{"formula": "AgBa(010) slab", "sg": "Pnma, No. 62", "xc": "r²SCAN", "surface energy [J/m²]": 0.49}